{"compound": "HfZr2TiSi8", "space_group": "Cm", "system": "neutral silicon monovacancy (site 7 of 8), 36-atom supercell", "method": "GGA-PBEsol", "DOS near EF (about ±0.4 eV) [states/eV per atom]": 0.257}